{"compound": "Zr3Ga2Ge3Te", "space_group": "Pmmn", "method": "a learned potential, on a structure that the potential relaxed and DFT didn't", "MLIP-relaxed volume (no DFT relaxation) [Å³/atom]": 19.02, "ΔE_f with both energy and relaxation from an ML potential instead of DFT [eV/atom]": -0.717, "MLIP energy above competing phases (MLIP-relaxed structure, no DFT relaxation) [meV per atom]": 22}